[rev-vdW-DF2] Hf2TiSe6 [#12], neutral native Se interstitial, 27-atom cell: D(E) averaged from about 0.4 eV below to about 0.4 eV above EF = 0.172 states/eV per atom
[GGA-PBEsol] Zr2CSi [#26], neutral interstitial H atom, 32-atom cell: D(E) averaged from about 0.4 eV below to about 0.4 eV above EF = 0.318 states/eV per atom